First-principles data

BaAl2HfO6 (P21/m) by PBEsol (remark: doubtful) → CBM effective mass 0.70 m_0